{"formula": "cobalt monoboride(0 1 0)", "sg": "#62", "case": "4.6 Å thick layer", "xc": "WC", "workfunction [eV]": 5.23}
{"formula": "WMo2Si6", "sg": "C222", "case": "(001) surface, 6.6 Å film", "xc": "GGA-PBEsol", "workfunction [eV]": 4.32}
{"formula": "rock-salt LaTe", "sg": "Fm-3m", "case": "(110) surface, 13.6 Å film", "xc": "GGA-PBEsol", "workfunction [eV]": 2.83}
{"formula": "AlNiCu(1 0 0)", "sg": "#107", "case": "7.4 Å thick layer", "xc": "GGA-PBEsol", "workfunction [eV]": 4.44}
{"formula": "B2NP(11-20)", "sg": "#160", "case": "10.1 Å thick layer", "xc": "DFT-LDA", "workfunction [eV]": 5.02}
{"formula": "Sc3Al", "sg": "P63/mmc", "case": "(0001) surface, 9.9 Å film", "xc": "r2SCAN+rVV10", "workfunction [eV]": 3.83}
{"formula": "cobalt aluminide(10-10)", "sg": "#166", "case": "6.2 Å thick layer", "xc": "GGA-PBEsol", "workfunction [eV]": 4.35}
{"formula": "FeB", "sg": "Pnma", "case": "(001) surface, 4.0 Å film", "xc": "GGA-PBE", "workfunction [eV]": 4.77, "observed": "FeB (Pnma): work function = 3.6 eV"}
{"formula": "B32 lithium aluminide(1 1 0)", "case": "11.2 Å thick layer", "xc": "r2SCAN+D3(BJ)", "workfunction [eV]": 4.10}
{"formula": "SrPtIn2", "sg": "Cmcm", "case": "(001) surface, 16.0 Å film", "xc": "GGA-PBE", "workfunction [eV]": 3.85}
{"formula": "NiPdB(1 0 0)", "sg": "#31", "case": "4.6 Å thick layer", "xc": "DFT-LDA", "workfunction [eV]": 5.15}
{"formula": "PbTaS2(11-20)", "sg": "#194", "case": "4.9 Å thick layer", "xc": "DFT-LDA", "workfunction [eV]": 4.50}
{"formula": "WMoN2", "sg": "P-3m1", "case": "(10-10) surface, 4.9 Å film", "xc": "r²SCAN", "workfunction [eV]": 4.61}
{"formula": "molybdenum ditelluride", "case": "Re_Mo in a sheet, 8.33% Re-doped", "xc": "DFT-LDA", "workfunction [eV]": 3.92}
{"formula": "Nb2PdS6", "sg": "#12", "case": "free-standing 2D crystal, 1 ML", "xc": "PBE+D3(BJ)", "workfunction [eV]": 5.55}
{"formula": "RuZrSi2(0 1 0)", "sg": "#26", "case": "7.1 Å thick layer", "xc": "GGA-PBE", "workfunction [eV]": 2.92}